Simulation summary

ωB97M-V/SMD//B3LYP-D4 run on the second transition state in the aqueous cleavage of the Si-O bond of Si(OH)2F-OSi(OH)3 (a cluster model of SiO2) by F⁻, 3 further explicit waters, etchant at 1 mol/L, associative path; at this point: Si-O breaks finished: Wiberg bond index of the Si–O bond to the leaving group = 0.13, IAO partial charge of the central Si = 2.01 e, IAO partial charge of the leaving oxygen atom = -1.05 e
ωB97M-V/SMD//B3LYP-D4 run on TS2 of the aqueous Si(OH)3-OSi(OH)F2 + HF + H3O⁺ reaction (Si–O cleavage, cluster model of SiO2), 3 further explicit waters, etchant at 1 mol/L, its parts already together, associative path; at this point: H transfer finished: Wiberg bond index of the Si–O bond to the leaving group = 0.55, IAO partial charge of the central Si = 1.95 e, IAO partial charge of the leaving oxygen atom = -1.04 e
ωB97M-V/SMD//B3LYP-D4 run on third transition state in the aqueous cleavage of the Si-O bond of Si(OH)F2-OSiH3 (a cluster model of SiO2) by F⁻, 2 further explicit waters, etchant at 1 mol/L, associative path; at this point: Si-O breaks and 2 H transfers finished: Wiberg bond index of the Si–O bond to the leaving group = 0.43, IAO partial charge of the central Si = 1.92 e, IAO partial charge of the leaving oxygen atom = -0.93 e
ωB97M-V/SMD//B3LYP-D4 run on second transition state in the aqueous cleavage of the Si-O bond of SiH(SiH3)2-OH (a cluster model of silicon) by HF2⁻, 3 further explicit waters, etchant at 1 mol/L, associative path; at this point: Si-O breaks and 2 H transfers finished: Wiberg bond index of the Si–O bond to the leaving group = 0.36, IAO partial charge of the central Si = 0.74 e, IAO partial charge of the leaving oxygen atom = -0.79 e
ωB97M-V/SMD//B3LYP-D4 run on second intermediate in the aqueous cleavage of the Si-O bond of Si(OH)F2-OSi(OH)3 (a cluster model of SiO2) by F⁻, 3 further explicit waters, etchant at 1 mol/L, associative path; at this point: adduct finished: Wiberg bond index of the Si–O bond to the leaving group = 0.56, IAO partial charge of the central Si = 1.94 e, IAO partial charge of the leaving oxygen atom = -1.05 e
ωB97M-V/SMD//B3LYP-D4 run on first transition state in the aqueous cleavage of the Si-O bond of SiF3-OH by OH⁻, 3 further explicit waters, etchant at 1 mol/L, associative path; at this point: Si-O forms and 2 H transfers finished: Wiberg bond index of the Si–O bond to the leaving group = 0.91, IAO partial charge of the central Si = 2.00 e, IAO partial charge of the leaving oxygen atom = -1.05 e, Si-O Wiberg bond order (forming bond) = 0.34
ωB97M-V/SMD//B3LYP-D4 run on the intermediate in the aqueous cleavage of the Si-O bond of Si(OH)-O at a corner of the prism Si6O9, on the edge between its two triangles, whose other corners bear H (a cluster model of SiO2) by F⁻, 3 further explicit waters, etchant at 1 mol/L, associative path; at this point: adduct finished: Wiberg bond index of the Si–O bond to the leaving group = 0.63, IAO partial charge of the central Si = 1.90 e, IAO partial charge of the leaving oxygen atom = -1.01 e, bond order (Wiberg) of the new Si–F linkage = 0.46
ωB97M-V/SMD//B3LYP-D4 run on the intermediate in the aqueous cleavage of the Si-O bond of SiF3-OPO(OH)2 (a cluster model of phosphosilicate glass) by OH⁻, 3 further explicit waters, etchant at 1 mol/L, associative path; at this point: adduct finished: Wiberg bond index of the Si–O bond to the leaving group = 0.52, IAO partial charge of the central Si = 2.02 e, IAO partial charge of the leaving oxygen atom = -1.00 e
ωB97M-V/SMD//B3LYP-D4 run on second transition state of Si-O bond breaking during aqueous etching of SiO2 with H2SO4 (modeled by the SiF3-OSi(OH)3 cluster), 3 further explicit waters, etchant at 1 mol/L, its parts already together, associative path; at this point: Si-O forms finished: Wiberg bond index of the Si–O bond to the leaving group = 0.64, IAO partial charge of the central Si = 2.02 e, IAO partial charge of the leaving oxygen atom = -1.02 e, Si-O Wiberg bond order (forming bond) = 0.11
ωB97M-V/SMD//B3LYP-D4 run on first transition state in the aqueous cleavage of the Si-O bond of Si(CH2SiH3)(OH)2-OSiH3 (a cluster model of a low-k film or a silane's monolayer) by HF2⁻, 3 further explicit waters, etchant at 1 mol/L, associative path; at this point: Si-F forms and H transfer finished: Wiberg bond index of the Si–O bond to the leaving group = 0.72, IAO partial charge of the central Si = 1.82 e, IAO partial charge of the leaving oxygen atom = -1.01 e, Si-F Wiberg bond order (forming bond) = 0.15
ωB97M-V/SMD//B3LYP-D4 run on first transition state in the aqueous cleavage of the Si-O bond of Si(OPO(OH)2)(OSiH3)2-OSiH3 (a cluster model of SiO2) by H3PO4, 3 further explicit waters, etchant at 1 mol/L, associative path; at this point: Si-O forms and H transfer finished: Wiberg bond index of the Si–O bond to the leaving group = 0.69, IAO partial charge of the central Si = 1.87 e, IAO partial charge of the leaving oxygen atom = -1.01 e, Si-O Wiberg bond order (forming bond) = 0.40
ωB97M-V/SMD//B3LYP-D4 run on third intermediate in the aqueous cleavage of the Si-O bond of Si(CH3)(OH)2-OH (a cluster model of a low-k organosilicate) by HF2⁻, 3 further explicit waters, etchant at 1 mol/L, associative path; at this point: adduct finished: Wiberg bond index of the Si–O bond to the leaving group = 0.31, IAO partial charge of the central Si = 1.83 e, IAO partial charge of the leaving oxygen atom = -0.74 e, bond order (Wiberg) of the new Si–F linkage = 0.50
ωB97M-V/SMD//B3LYP-D4 run on the intermediate in the aqueous cleavage of the Si-O bond of Si(OCH3)2(CH2OC(O)(CH2CH2CH3))-OCH3 by OH⁻, 3 further explicit waters, etchant at 1 mol/L, associative path; at this point: adduct finished: Wiberg bond index of the Si–O bond to the leaving group = 0.54, IAO partial charge of the central Si = 1.73 e, IAO partial charge of the leaving oxygen atom = -0.74 e
ωB97M-V/SMD//B3LYP-D4 run on third intermediate in the aqueous cleavage of the Si-O bond of Si(OH)2-O in the ring Si(OH)2O(SiH2O)4 (a cluster model of SiO2) by water, 3 further explicit waters, in pure water, associative path; at this point: adduct finished: Wiberg bond index of the Si–O bond to the leaving group = 0.34, IAO partial charge of the central Si = 1.88 e, IAO partial charge of the leaving oxygen atom = -0.85 e
ωB97M-V/SMD//B3LYP-D4 run on first-formed intermediate in the aqueous reaction of HF2⁻ with the SiO2 model cluster Si(OSiH3)2(OH)-OH that breaks the silicon–oxygen bond, 3 further explicit waters, etchant at 1 mol/L, associative path; at this point: adduct finished: Wiberg bond index of the Si–O bond to the leaving group = 0.66, IAO partial charge of the central Si = 1.90 e, IAO partial charge of the leaving oxygen atom = -0.88 e, bond order (Wiberg) of the new Si–F linkage = 0.48
ωB97M-V/SMD//B3LYP-D4 run on second intermediate in the aqueous cleavage of the Si-O bond of SiF3-OSi(OH)3 (a cluster model of SiO2) by water (helped by NH3), 3 further explicit waters, etchant at 1 mol/L, associative path; at this point: adduct finished: Wiberg bond index of the Si–O bond to the leaving group = 0.68, IAO partial charge of the central Si = 2.00 e, IAO partial charge of the leaving oxygen atom = -1.03 e
ωB97M-V/SMD//B3LYP-D4 run on third transition state in the aqueous cleavage of the Si-O bond of Si(OH)3-OSiH3 (a cluster model of SiO2) by HF with acetic acid, 3 further explicit waters, etchant at 1 mol/L, its parts already together, associative path; at this point: 2 H transfers finished: Wiberg bond index of the Si–O bond to the leaving group = 0.46, IAO partial charge of the central Si = 1.92 e, IAO partial charge of the leaving oxygen atom = -0.94 e
ωB97M-V/SMD//B3LYP-D4 run on first transition state in the aqueous cleavage of the Si-O bond of SiH(OH)2-OSiH3 (a cluster model of hydrogen silsesquioxane) by water, 3 further explicit waters, in pure water, associative path; at this point: Si-O forms and 2 H transfers finished: Wiberg bond index of the Si–O bond to the leaving group = 0.56, IAO partial charge of the central Si = 1.62 e, IAO partial charge of the leaving oxygen atom = -1.05 e, Si-O Wiberg bond order (forming bond) = 0.50
ωB97M-V/SMD//B3LYP-D4 run on second transition state of Si-O bond breaking during aqueous etching of SiO2 with HF (modeled by the Si(OH)F2-OSi(OH)3 cluster), 3 further explicit waters, etchant at 1 mol/L, associative path; at this point: H transfer finished: Wiberg bond index of the Si–O bond to the leaving group = 0.45, IAO partial charge of the central Si = 2.03 e, IAO partial charge of the leaving oxygen atom = -0.92 e
ωB97M-V/SMD//B3LYP-D4 run on intermediate in the aqueous cleavage of the Si-O bond of Si(OSi(OH)3)2(OH)-OSi(OH)3 (a cluster model of SiO2) by water, 3 further explicit waters, in pure water, associative path; at this point: adduct finished: Wiberg bond index of the Si–O bond to the leaving group = 0.62, IAO partial charge of the central Si = 1.87 e, IAO partial charge of the leaving oxygen atom = -1.02 e
ωB97M-V/SMD//B3LYP-D4 run on the first transition state in the aqueous cleavage of the Si-O bond of Si(CH3)(OH)2-OSiH3 (a cluster model of a low-k organosilicate) by water (helped by NH3), 3 further explicit waters, etchant at 1 mol/L, associative path; at this point: Si-O forms and H transfer finished: Wiberg bond index of the Si–O bond to the leaving group = 0.55, IAO partial charge of the central Si = 1.77 e, IAO partial charge of the leaving oxygen atom = -1.04 e, Si-O Wiberg bond order (forming bond) = 0.44
ωB97M-V/SMD//B3LYP-D4 run on transition state in the aqueous cleavage of the Si-O bond of Si(CH3)3-OSi(OH)3 (a cluster model of a silylated oxide or low-k film) by water (helped by acetic acid), 3 further explicit waters, etchant at 1 mol/L, direct path with no adduct; at this point: Si-O forms, Si-O breaks and H transfer finished: Wiberg bond index of the Si–O bond to the leaving group = 0.37, IAO partial charge of the central Si = 1.49 e, IAO partial charge of the leaving oxygen atom = -0.90 e, Si-O Wiberg bond order (forming bond) = 0.32
ωB97M-V/SMD//B3LYP-D4 run on the second transition state in the aqueous cleavage of the Si-O bond of Si(CH2Cl)(OH)2-OSiH3 (a cluster model of a low-k film or a silane's monolayer) by HF with H3O⁺, 3 further explicit waters, etchant at 1 mol/L, its parts already together, associative path; at this point: H transfer finished: Wiberg bond index of the Si–O bond to the leaving group = 0.45, IAO partial charge of the central Si = 1.84 e, IAO partial charge of the leaving oxygen atom = -0.92 e
ωB97M-V/SMD//B3LYP-D4 run on first intermediate in the aqueous cleavage of the Si-O bond of Si(OSiH3)(OH)2-OSiH3 (a cluster model of SiO2) by HF with H3O⁺, 3 further explicit waters, etchant at 1 mol/L, its parts already together, associative path; at this point: adduct finished: Wiberg bond index of the Si–O bond to the leaving group = 0.70, IAO partial charge of the central Si = 1.93 e, IAO partial charge of the leaving oxygen atom = -1.02 e, bond order (Wiberg) of the new Si–F linkage = 0.51
ωB97M-V/SMD//B3LYP-D4 run on the first intermediate in the aqueous cleavage of the Si-O bond of SiF2-O in the ring SiF2O(SiH2O)3 (a cluster model of SiO2) by HF2⁻, 3 further explicit waters, etchant at 1 mol/L, associative path; at this point: adduct finished: Wiberg bond index of the Si–O bond to the leaving group = 0.66, IAO partial charge of the central Si = 1.99 e, IAO partial charge of the leaving oxygen atom = -1.00 e
ωB97M-V/SMD//B3LYP-D4 run on the first intermediate in the aqueous cleavage of the Si-O bond of SiF3-OSi(OH)F2 (a cluster model of SiO2) by F⁻, 3 further explicit waters, etchant at 1 mol/L, associative path; at this point: adduct finished: Wiberg bond index of the Si–O bond to the leaving group = 0.64, IAO partial charge of the central Si = 2.01 e, IAO partial charge of the leaving oxygen atom = -1.03 e
ωB97M-V/SMD//B3LYP-D4 run on first intermediate in the aqueous cleavage of the Si-O bond of SiF-O at a corner of the cube Si8O12, whose other corners bear H (a cluster model of SiO2) by water, 3 further explicit waters, in pure water, associative path; at this point: adduct finished: Wiberg bond index of the Si–O bond to the leaving group = 0.68, IAO partial charge of the central Si = 1.90 e, IAO partial charge of the leaving oxygen atom = -1.00 e
ωB97M-V/SMD//B3LYP-D4 run on aqueous Si–O cleavage intermediate of Si(OH)3-OSiH3 (cluster model for SiO2) with H2SO4 as the attacking reagent, 3 further explicit waters, etchant at 1 mol/L, its parts already together, associative path; at this point: adduct finished: Wiberg bond index of the Si–O bond to the leaving group = 0.37, IAO partial charge of the central Si = 1.87 e, IAO partial charge of the leaving oxygen atom = -0.82 e
ωB97M-V/SMD//B3LYP-D4 run on the third transition state in the aqueous cleavage of the Si-O bond of Si(OSiH3)F2-OSiH3 (a cluster model of SiO2) by water (helped by NH4⁺), 3 further explicit waters, etchant at 1 mol/L, associative path; at this point: H transfer finished: Wiberg bond index of the Si–O bond to the leaving group = 0.68, IAO partial charge of the central Si = 1.97 e, IAO partial charge of the leaving oxygen atom = -1.01 e
ωB97M-V/SMD//B3LYP-D4 run on second intermediate in the aqueous cleavage of the Si-O bond of SiF3-OSi(NH2)3 (a cluster model of silicon oxynitride) by water (helped by H3PO4), 3 further explicit waters, etchant at 1 mol/L, associative path; at this point: adduct finished: Wiberg bond index of the Si–O bond to the leaving group = 0.53, IAO partial charge of the central Si = 1.96 e, IAO partial charge of the leaving oxygen atom = -1.00 e
ωB97M-V/SMD//B3LYP-D4 run on second transition state in the aqueous cleavage of the Si-O bond of Si(OSiH3)(OH)2-OSiH3 (a cluster model of SiO2) by acid hydrolysis with H3O⁺, 3 further explicit waters, etchant at 1 mol/L, associative path; at this point: H transfer finished: Wiberg bond index of the Si–O bond to the leaving group = 0.47, IAO partial charge of the central Si = 1.89 e, IAO partial charge of the leaving oxygen atom = -0.90 e
ωB97M-V/SMD//B3LYP-D4 run on SiH(OSiH3)2–OSiH3 molecule in water, initial state, bond at the dash not yet attacked finished: Wiberg bond index of the Si–O bond to the leaving group = 0.73, IAO partial charge of the central Si = 1.69 e, IAO partial charge of the leaving oxygen atom = -1.02 e, HOMO energy = -10.949 eV, E_LUMO (possibly a diffuse state) = 0.882 eV